Computed values

SiC (space group P6_3mc, #186), Ni_i at the 90° Si-core Shockley partial in the basal plane, 4H polytype, Burgers vector 1/3⟨1-100⟩, line along ⟨11-20⟩, glide plane (0001), core structure: glide set, with the single-period reconstruction, one defect per 12.3 Å of line
functional: HSE06 on r²SCAN geometries
remark: not checked against measurements
charge transition level ε(+1/0) in the bulk, relative to the VBM: 0.70 eV

Si (space group Fd-3m), interstitial N at the Frank partial of vacancy type, Burgers vector 1/3⟨111⟩, line along ⟨110⟩, fault plane (111), core structure: 5/7 ring, with every atom fourfold, one defect per 15.4 Å of line
functional: r2SCAN meta-GGA
remark: not checked against measurements
charge transition level ε(+1/0) in the bulk, relative to the VBM: 0.24 eV
charge transition level ε(0/-1) in the bulk, relative to the VBM: 0.57 eV

InP (space group F-43m, #216), V_In at the P core of the 90° Lomer dislocation, Burgers vector 1/2⟨110⟩, line along ⟨110⟩, glide plane (001), core structure: 5/7 ring, one defect per 16.7 Å of line
functional: r2SCAN meta-GGA
remark: not checked against measurements; the crystal between the cell's cores is strongly sheared; a neighbour fills the vacancy at the core or in the bulk
charge transition level ε(+3/+1) in the bulk, relative to the VBM: 0.07 eV
charge transition level ε(+1/-3) in the bulk, relative to the VBM: 0.80 eV